DFT results

1. Ru–I bond scission of RuI* to Ru* + I* over Ru(0001): optB88-vdW//rev-vdW-DF2 (remark: this method puts whole depositions too far uphill; a pose with a barely broken bond is lower) ΔE of reaction with adsorbates at infinite separation -0.49 eV
2. decomposition of surface-bound CH3CHO to surface-bound CH3CO and hydrogen adatom on Mo(110): optB88-vdW//rev-vdW-DF2 (remark: not checked against measurements) ΔE of reaction with adsorbates at infinite separation -0.55 eV